DFT results

crystal  symmetry  system  functional  result
WRu$_{2}$Ni$_{3}$Al$_{4}$  P4mm  -  DFT (LDA)  DOS within ~0.2 eV of E$_{F}$ 0.613 states/eV per atom
KGeO$_{2}$H  Cmcm  -  DFT (r2SCAN)  computed smallest valence-to-conduction band gap at the same k-point 2.724 eV
TaNb3B4  Pm-3m  -  r²SCAN+D3(BJ)  volume per atom 12.0 A^3/atom
NbIr$_{2}$  Cmcm  -  DFT (PBEsol)  volume per atom 15.0 A^3/atom
Pt3SSe3Te2  Cm  +1% biaxial strain in the (001) plane  DFT (PBEsol)  largest S–ligand distance in the first coordination shell 2.446 Å; ε$_{⊥}$ (normal to the (001) plane) -1.422 %
SrNi2P2  I4/mmm  -  PET-OMat-S (machine-learned potential)  ΔE$_{f}$ -0.79 eV/atom
TlScO$_{2}$  Ima2  -  DFT (PBEsol)  ΔE$_{f}$ -2.37 eV/atom
Zr$_{2}$IrSi$_{2}$  Immm  -  TPSS  computed band-gap energy 0.00 eV